Formula  Space group  System  Method  Remark  Result
4H-CSi  -  silicon–carbon divacancy, 4H polytype, charge +1, spin 3/2, on the hexagonal site of C and the hexagonal site of Si, about C3v symmetry, nucleus: C with 4 Si at 1.88 to 1.89 Å, 2.91 Å from the atom with the most spin, mean of 3 alike  r2SCAN on HSE06 geometries  a state with opposed spins is lower; not HSE06's ground state; in a test radical the isotropic part was over 25% off the all-electron value  ¹³C Fermi contact term a 6.38 MHz; anisotropic ¹³C HFC A$_{aniso}$ (A∥ = A$_{iso}$ + 2A_aniso) 1.70 MHz
amorphous Ga-Zn mixed oxide with a molar Ga-to-Zn ratio of 2:1  -  O atom (bonded to 3 Ga and 1 Zn; to 2 Ga and 1 Zn without the defect; 2.88 Å from the defect) at an O vacancy holding one H (charge +1; as H on metal; the missing O was bonded to 2 Ga and 1 Zn; nearest metals Ga at 1.8 Å, Zn at 2.0 Å, Ga at 2.5 Å, Zn at 3.1 Å and Ga at 3.3 Å)  r2SCAN  such values missed their lab check; a learned potential made the glass  oxygen-17 quadrupolar coupling C_Q -2.38 MHz; EFG tensor asymmetry 0.87
w-InN  -  tin replacing indium, defect charge +1, conc. 1E20 cm-3, w/o free-carrier scattering, directional avg.  r2SCAN + T-matrix and Boltzmann transport  this method missed its lab check on dopants that give free carriers  LTC at 300 K with the defect modelled solely by its mass difference ΔM 117 W/m-K
clean amorphous InGaZnO$_{4}$  -  Cl atom (in Cl2HSi; bonded to Si, and to Zn of the surface) of reacted SiHCl3 (split into Cl2HSi (on O and Zn) and Cl (on Ga)), 0.86 nm⁻² coverage  HSE06 ΔSCF on r2SCAN+rVV10 geometries  its lab check passed, but had no case like this; one small patch, and a learned potential made the glass; other products may be lower  E$_{B}$(Cl 2p3/2) (adsorbate-free surface E$_{vac}$ = 0, calibrated to one experimental line) 206.37 eV
freestanding 2H-MoS$_{2}$ (monolayer, 4% biaxial tensile strain) with one adsorbed Au atom  -  -  HSE06  not checked against measurements  binding energy of the free neutral atom to the sheet (positive if bound) 0.48 eV
polar orthorhombic (Pca21) Hf0.5Zr0.5O2 with La on 6.25% of the cation sites, Ge on 3.12% of the cation sites and compensating vacancies on 1.56% of the O sites  -  stress-free, one quasi-random Zr15Hf14La2GeO63 cell  PBEsol  not checked against measurements  lattice parameter a 5.274 angstrom; unit-cell edge b 5.080 angstrom; unit-cell edge c 5.107 angstrom
the aqueous cleavage of the Si-N bond of Si(NH2)2F-NHSiH3 (a cluster model of silicon nitride) by water (helped by ethylenediamine)  -  3 further explicit waters, etchant at 1 mol/L, associative path  ωB97M-V/SMD//B3LYP-D4  this method missed its lab check  G(INT3, adduct) − G(separated reactants) at 25 °C 16.1 kJ/mol; free energy of the product complex with respect to the isolated reactants at 25 °C -40.0 kJ/mol
α-quartz O$_{2}$Si  P3$_{2}$21  boron replacing silicon complexed with aluminum replacing silicon, charge -1, spin 1/2, about C1 symmetry, nucleus: Al with 4 O at 1.70 to 1.84 Å, part of the defect, 1.84 Å from the atom with the most spin  PBEsol on HSE06 geometries  HSE06, which gave the structure, may spread the hole too far  ²⁷Al quadrupolar coupling constant 7.98 MHz; Voronoi spin population of the atom -0.003 electrons
cleavage of the Si–Si bond in the Si cluster model Si(OH)$_{3}$-SiH$_{3}$ by aqueous HF$_{2}$⁻  -  plus 4 explicit H2O, etchant conc. 1 M, proceeding associatively on a path other than the lowest found  ωB97M-V/SMD//B3LYP-D4  this method missed its lab check  overall free-energy barrier ΔG‡ (25 °C, largest climb from the reactants or any earlier minimum) 53.8 kJ/mol
the aqueous cleavage of the Sb-O bond of Sb(OH)2-OSb(OH)2 (a cluster model of the native oxide of a III-V compound of Sb) by HF with H3O⁺  -  3 further explicit waters, etchant at 1 mol/L, its parts already together, an alternative to the lowest path found, associative path  PBE0-D3(BJ)/SMD//B3LYP-D4  this method missed its lab check; rough, as a constrained structure stands in for a saddle  overall free-energy barrier ΔG‡ (25 °C, largest climb from the reactants or any earlier minimum) 18.5 kJ/mol
bare (0001) surface of α-Al$_{2}$O$_{3}$  -  Cl atom (bonded to B, and to Al of the surface; one of 2 alike) of intact adsorbed BCl3, 0.73 nm⁻² coverage  HSE06 ΔSCF on r2SCAN+rVV10 geometries  its lab check passed, but had no case like this; at best metastable, as a reacted form is lower; a bond of the surface opens  E$_{B}$(Cl 2p3/2) (adsorbate-free surface E$_{vac}$ = 0, calibrated to one experimental line) 205.59 eV
H interstitial near the amorphous Al$_{2}$O$_{3}$/amorphous InGaZn$_{4}$O$_{7}$ interface  -  distance to interface 1 = 1.2 Å, in a-InGaZn$_{4}$O$_{7}$, CN(O) = 1 at q = +1, CN(In) = 1 at q = -1  HISS  one site in one model; one charge is only metastable; its depth differs with its charge; the same calculation in HSE06 missed its lab check  ε(+1/0) − E$_{VBM}$, a-InGaZn$_{4}$O$_{7}$ 5.72 eV
the reaction H2* → 2 H* on Al-terminated RuAl(100) precovered with 7.4 Al per nm²  -  1.07 nm² cell  optB88-vdW//rev-vdW-DF2  the same calculation in rev-vdW-DF2 missed its lab check on clean surfaces' barriers  activation barrier for the back reaction starting from separately adsorbed products 0.70 eV; E$_{TS}$ relative to the gas-phase reactant 0.68 eV; transition-state destabilization relative to the clean surface, both energies referenced to the gas (positive = less stable) -0.18 eV
SiH$_{3}$(NiPr$_{2}$) on TiN(111) with surface NH groups at full coverage in the next nitrogen lattice positions  -  not dissociated, surface concentration 1.08E14 cm-2  rev-vdW-DF2  not checked against measurements; an idealized termination  E$_{ads}$ (negative for stable adsorption) -0.55 eV
rs-AlN with 4.17 cation% Dy  -  fully relaxed, single Al$_{46}$Dy$_{2}$N$_{48}$ SQS  PBEsol  not checked against measurements  lattice parameter a 4.096 angstrom
two-atom system of uncharged Si and Sb in free space  -  lowest state found, head-on (180° c.m. scattering), c.m. energies  scalar-relativistic r2SCAN  not checked against measurements; the basis may hold a barely bound electron too tightly  distance of closest approach at 3000 eV 0.3733 angstrom
LaCu2Si2  I4/mmm  r2SCAN structure  LAK  -  average carrier speed at the Fermi level 7.85 ×10⁵ m/s
reactant-complex minimum on the gas-phase potential energy surface for WCl$_{5}$ + Si(NH$_{2}$)$_{4}$ → W(NHSi(NH$_{2}$)$_{3}$)Cl$_{4}$ + HCl  -  doublet; second reactant: a molecular model of an amino group; surface modeled: silicon nitride  r2SCAN-D4//ωB97X-D3(BJ)  not checked against measurements; strong spin-orbit coupling is left out  enthalpy relative to the separated reactants at 298 K -120.4 kJ/mol
the reaction Ir(MeCp)* → Ir* + (MeCp)* on Ir(111)  -  -  harmonic transition-state theory on optB88-vdW//rev-vdW-DF2  the same calculation in rev-vdW-DF2 missed its lab check on barriers; DFT didn't follow the whole path  lg(k$_{fwd}$/s⁻¹) at 200 °C -2.7; lg(k$_{fwd}$/s⁻¹) at 300 °C -0.4; lg(k$_{fwd}$/s⁻¹) at 400 °C 1.2; log10 of the site-normalized backward rate constant in s⁻¹ at unit coverages, 300 °C 7.8
2H-AlN  -  carbon replacing nitrogen, total magnetization (μB): 1 for q = +4, 0 for q = +3  r2SCAN  it has rearranged away from the named sites; one charge is never the lowest (negative U); the spin is unsure; an unsure charge correction; one charge would lose its carrier to a band; this method missed its lab check  (+3/+4) transition level above the valence band -0.10 eV; (+3/+4) transition level below the conduction band 5.01 eV
splitting of adsorbed AlCl₃ into adsorbed AlCl₂ and one chlorine adatom on the Al-terminated (001) face of theta-phase CuAl₂ precovered with copper at an areal density of 21.9 atoms/nm²  -  surface cell area 1.46 nm²  optB88-vdW//rev-vdW-DF2  the same calculation in rev-vdW-DF2 missed its lab check on clean surfaces' barriers; the surface itself rearranges; the layer rearranges into a lower form than its reference; an adsorbed state may be short-lived; the layer has a lower arrangement that the search missed; the barrier may be too high, as the path starts above the reactants' lowest state; the saddle has no imaginary mode on a rigid slab; counts from the reactant's rearranged layer; the top may be too high, as its layer is in a higher form than the reactant's; the layer is metastable; the saddle is mainly another motion than the bond's breaking  activation energy from the adsorbed reactant 1.05 eV
polar orthorhombic HfO$_{2}$  Pca2$_{1}$  aluminum replacing hafnium, charge +1, spin 1, about C1 symmetry, nucleus: O with 3 Hf at 2.04 to 2.12 Å, 2.65 Å from the atom with the most spin  r2SCAN on HSE06 geometries  a lower, rearranged state exists; the electron may be partly the host's own  quadrupolar coupling constant χ of oxygen-17 0.89 MHz; Voronoi spin population of the atom 0.047 electrons
bare (010) surface of β-Ga$_{2}$O$_{3}$  -  reaction Ga* + 3 HCl(g) + PMe3(g) → Ga vacancy holding 3 H + GaCl3(PMe3)(g) at a top Ga atom (originally bonded to 3 O), 1.37 nm² supercell  HSE06-D3(BJ)//r2SCAN+rVV10  not checked against measurements; the surface is metastable, as it has a lower form  energy of the overall reaction per atom removed -5.67 eV
a-TiO$_{2}$ with a surface OH coverage of 4.1 per nm²  -  reaction O-[C3H9Si]* + MoO2Cl2 → O-MoOCl2(O[C3H9Si])* at a full inhibitor layer of (dimethylamino)trimethylsilane (bound by SiMe3(NMe2) + H* → SiC3H9* + C2H7N; 3.4 per nm²), less one molecule per cell,, surface cell area 1.46 nm²  ωB97M-V//r2SCAN+rVV10  not checked against measurements; one patch of a glass that a learned potential made  saddle-point energy relative to the isolated reactants 0.92 eV; activation energy from the adsorbed state 1.82 eV; ΔE$_{rxn}$ (separated reactants → adsorbed products) -0.83 eV